formula; symmetry; theory; remark; energy of mixing ΔE_mix (reference states: BSeF and BSeCl, both in space group Amm2) [meV per atom]
orthorhombic B2 Cl1 F1 Se2; Amm2; DFT-PBEsol; doubtful: it includes the strain energy of another functional's geometry; -6.139